Simulation summary

* rhodium monosilicide in P213, free-standing 0.86 nm diameter [110] nanowire, 30-atom Rh15Si15 repeat unit, axial transport at 300 K: PBEsol on rescaled r²SCAN geometries (remark: not checked against measurements; functionals differ widely on its moments; the k-mesh may miscount a channel) ballistic conductance 1.39 G₀, ballistic conductance per cross-sectional area 0.186 ×10¹⁵ S/m², ratio to the bulk's ballistic conductance per area 1.85, ratio to the bulk's conductivity (at the same constant relaxation time) 0.781
* Al3Sc in Pm-3m, free-standing 0.46 nm diameter [111] nanowire, 7 atoms per repeat, as Al5Sc2, 300 K, current along the wire: RPBE on rescaled r²SCAN geometries (remark: not checked against measurements; partly reconstructed from the ideal cut; its moments gain little, and may vanish with more k-points) ballistic conductance (Fermi level shifted by -0.2 eV) 1.02 G₀, ballistic conductance (Fermi level shifted by -0.1 eV) 1.02 G₀, ballistic conductance (Fermi level shifted by +0.1 eV) 1.87 G₀, ballistic conductance (Fermi level shifted by +0.2 eV) 1.66 G₀
* moly disilicide in I4/mmm, free-standing 0.8 nm diameter [100] nanowire, 12-atom Mo4Si8 repeat unit, axial transport at 300 K: PBEsol on rescaled r²SCAN geometries (remark: not checked against measurements) ballistic conductance (Fermi level shifted by -0.2 eV) 4.26 G₀, ballistic conductance (Fermi level shifted by -0.1 eV) 3.50 G₀, ballistic conductance (Fermi level shifted by +0.1 eV) 3.24 G₀, ballistic conductance (Fermi level shifted by +0.2 eV) 3.91 G₀
* iridium monosilicide in Pnma, free-standing 0.58 nm diameter [010] nanowire, 6-atom Ir3Si3 repeat unit, axial transport at 300 K: PBEsol + non-self-consistent spin-orbit coupling on rescaled r²SCAN geometries (remark: not checked against measurements; its moments gain little, and may vanish with more k-points; run without spin, though it may be magnetic) ballistic conductance (Fermi level shifted by -0.2 eV) 2.16 G₀, ballistic conductance (Fermi level shifted by -0.1 eV) 2.07 G₀, ballistic conductance (Fermi level shifted by +0.1 eV) 2.88 G₀, ballistic conductance (Fermi level shifted by +0.2 eV) 3.04 G₀
* aluminium in Fm-3m, free-standing 0.66 nm diameter [110] nanowire, 6 atoms per unit cell, T = 300 K, transport along the wire axis: r2SCAN meta-GGA (remark: not checked against measurements) ballistic conductance 9.94 G₀, ballistic conductance per cross-sectional area 2.28 ×10¹⁵ S/m², ratio to the bulk's ballistic conductance per area 1.66, ratio to the bulk's conductivity (at the same constant relaxation time) 1.26
* copper in Fm-3m, free-standing 0.61 nm diameter [100] nanowire, 9 atoms per unit cell, T = 300 K, transport along the wire axis: r2SCAN meta-GGA (remark: not checked against measurements) ballistic conductance 5.49 G₀, ballistic conductance per cross-sectional area 1.48 ×10¹⁵ S/m², ratio to the bulk's ballistic conductance per area 1.34, ratio to the bulk's conductivity (at the same constant relaxation time) 1.11
* cobalt monosilicide in P213, free-standing 1.21 nm diameter [100] nanowire, 48-atom Co24Si24 repeat unit, axial transport at 300 K: PBEsol on rescaled r²SCAN geometries (remark: not checked against measurements; functionals differ widely on its moments; the k-mesh may miscount a channel) ballistic conductance 3.83 G₀, ballistic conductance per cross-sectional area 0.257 ×10¹⁵ S/m², ratio to the bulk's ballistic conductance per area 3.40, ratio to the bulk's conductivity (at the same constant relaxation time) 2.27, share of the ballistic conductance in the majority spin channel 48 %
* cobalt monoaluminide in Pm-3m, free-standing 1.26 nm diameter [111] nanowire, 54-atom Al27Co27 repeat unit, axial transport at 300 K: r²SCAN on rescaled PBEsol geometries (remark: not checked against measurements; functionals differ widely on its moments; the k-mesh may miscount a channel) ballistic conductance (Fermi level shifted by -0.2 eV) 8.09 G₀, ballistic conductance (Fermi level shifted by -0.1 eV) 8.58 G₀, ballistic conductance (Fermi level shifted by +0.1 eV) 7.00 G₀, ballistic conductance (Fermi level shifted by +0.2 eV) 6.99 G₀
* platinum monosilicide in Pnma, free-standing 1.03 nm diameter [010] nanowire, 20-atom Pt10Si10 repeat unit, axial transport at 300 K: RPBE on rescaled r²SCAN geometries (remark: not checked against measurements) ballistic conductance 5.96 G₀, ballistic conductance per cross-sectional area 0.541 ×10¹⁵ S/m², ratio to the bulk's ballistic conductance per area 1.27, ratio to the bulk's conductivity (at the same constant relaxation time) 0.811
* nickel monoaluminide in Pm-3m, free-standing 0.94 nm diameter [110] nanowire, 24-atom Al12Ni12 repeat unit, axial transport at 300 K: r2SCAN meta-GGA (remark: not checked against measurements) ballistic conductance (Fermi level shifted by -0.2 eV) 7.58 G₀, ballistic conductance (Fermi level shifted by -0.1 eV) 7.16 G₀, ballistic conductance (Fermi level shifted by +0.1 eV) 9.13 G₀, ballistic conductance (Fermi level shifted by +0.2 eV) 7.99 G₀
* metallic silver in Fm-3m, free-standing 1.03 nm diameter [110] nanowire, 14 atoms per unit cell, T = 300 K, transport along the wire axis: RPBE on rescaled r²SCAN geometries (remark: not checked against measurements) ballistic conductance (Fermi level shifted by -0.2 eV) 9.97 G₀, ballistic conductance (Fermi level shifted by -0.1 eV) 10.0 G₀, ballistic conductance (Fermi level shifted by +0.1 eV) 9.96 G₀, ballistic conductance (Fermi level shifted by +0.2 eV) 9.99 G₀
* WSi2 in I4/mmm, free-standing 0.8 nm diameter [100] nanowire, 12 atoms per repeat, as W4Si8, 300 K, current along the wire: RPBE on rescaled r²SCAN geometries (remark: not checked against measurements) ballistic conductance 2.78 G₀, ballistic conductance per cross-sectional area 0.421 ×10¹⁵ S/m², ratio to the bulk's ballistic conductance per area 3.22, ratio to the bulk's conductivity (at the same constant relaxation time) 1.43